{"compound": "AuBe2", "space_group": "No. 227", "method": "r2SCAN meta-GGA", "ΔH_f [eV atom⁻¹]": -0.1}
{"compound": "CaRuO4", "space_group": "Pbcn", "method": "r2SCAN meta-GGA", "ΔH_f [eV atom⁻¹]": -1.8}
{"compound": "Rb2Sn2O3", "space_group": "No. 199", "method": "r2SCAN meta-GGA", "ΔH_f [eV atom⁻¹]": -1.6}
{"compound": "Sc3AsSe2", "space_group": "Immm", "method": "r2SCAN meta-GGA", "ΔH_f [eV atom⁻¹]": -1.8}
{"compound": "CsGaSnS4", "space_group": "No. 13", "method": "r2SCAN+rVV10", "ΔH_f [eV atom⁻¹]": -0.9}
{"compound": "SiAsPS6", "space_group": "No. 9", "method": "r2SCAN+rVV10", "ΔH_f [eV atom⁻¹]": -0.3}
{"compound": "Li6BiTe2", "space_group": "No. 164", "method": "r2SCAN+D4", "ΔH_f [eV atom⁻¹]": -0.9}
{"compound": "Be5Ge2N6", "space_group": "No. 18", "method": "HSE06 hybrid DFT", "ΔH_f [eV atom⁻¹]": -0.8}
{"compound": "alpha-NaFeO2-type SrHfN2", "method": "HSE06 hybrid DFT", "ΔH_f [eV atom⁻¹]": -1.4}
{"compound": "Cu3Se4", "space_group": "P-3m1", "method": "r2SCAN+rVV10", "ΔH_f [eV atom⁻¹]": -0.1}
{"compound": "KCo2P2", "space_group": "No. 139", "method": "r2SCAN meta-GGA", "ΔH_f [eV atom⁻¹]": -0.6}
{"compound": "Re3N", "space_group": "No. 187", "method": "r2SCAN meta-GGA", "ΔH_f [eV atom⁻¹]": -0.1}
{"compound": "Tl3Nb4O8", "space_group": "No. 187", "method": "r2SCAN meta-GGA", "ΔH_f [eV atom⁻¹]": -2.1}
{"compound": "Hf3TiPt4", "space_group": "Im-3m", "method": "r2SCAN meta-GGA", "ΔH_f [eV atom⁻¹]": -1.0}
{"compound": "BaMgNi2O6", "space_group": "No. 148", "method": "r2SCAN meta-GGA", "ΔH_f [eV atom⁻¹]": -1.8}
{"compound": "B3O2F5", "space_group": "No. 9", "method": "r2SCAN meta-GGA", "ΔH_f [eV atom⁻¹]": -2.9}
{"compound": "LaSc3Te6", "space_group": "No. 12", "method": "HSE06 hybrid DFT", "ΔH_f [eV atom⁻¹]": -1.6}
{"compound": "ScMgNiGa2Al10", "space_group": "No. 99", "method": "r2SCAN meta-GGA", "ΔH_f [eV atom⁻¹]": -0.2}
{"compound": "Ba2NiTiO5", "space_group": "P4/mmm", "method": "r2SCAN+rVV10", "ΔH_f [eV atom⁻¹]": -2.8}
{"compound": "MgInAlTe4", "space_group": "No. 82", "method": "r2SCAN+rVV10", "ΔH_f [eV atom⁻¹]": -0.7}
{"compound": "ZnInON", "space_group": "No. 29", "method": "r2SCAN+rVV10", "ΔH_f [eV atom⁻¹]": -0.9}
{"compound": "Sc2CSb", "space_group": "No. 166", "method": "r2SCAN meta-GGA", "ΔH_f [eV atom⁻¹]": -0.9}
{"compound": "oxygen difluoride", "space_group": "No. 41", "method": "r2SCAN+rVV10", "ΔH_f [eV atom⁻¹]": 0.0}
{"compound": "anatase-type SnO2", "space_group": "I41/amd", "method": "HSE06 hybrid DFT", "ΔH_f [eV atom⁻¹]": -1.6, "measured": "SnO2 (cassiterite, P42/mnm): formation enthalpy = -580.8 kJ/mol (298.15 K)"}
{"compound": "Sc3ZrN4", "space_group": "No. 65", "method": "r2SCAN meta-GGA", "ΔH_f [eV atom⁻¹]": -2.2}
{"compound": "Y4GaN3", "space_group": "No. 194", "method": "r2SCAN meta-GGA", "ΔH_f [eV atom⁻¹]": -1.6}
{"compound": "YAu2O4", "space_group": "No. 88", "method": "r2SCAN meta-GGA", "ΔH_f [eV atom⁻¹]": -1.5}
{"compound": "Y7O6F9", "space_group": "No. 13", "method": "r2SCAN meta-GGA", "ΔH_f [eV atom⁻¹]": -4.3}
{"compound": "SmCuO3", "space_group": "No. 167", "method": "r2SCAN+U", "ΔH_f [eV atom⁻¹]": -2.2}
{"compound": "Hf3TaWReB4", "space_group": "No. 6", "method": "r2SCAN meta-GGA", "ΔH_f [eV atom⁻¹]": -0.7}
{"compound": "Sc3Zn2AlB12", "space_group": "No. 191", "method": "r2SCAN meta-GGA", "ΔH_f [eV atom⁻¹]": -0.3}
{"compound": "Na3SnBi2", "space_group": "No. 123", "method": "r2SCAN+rVV10", "ΔH_f [eV atom⁻¹]": -0.3}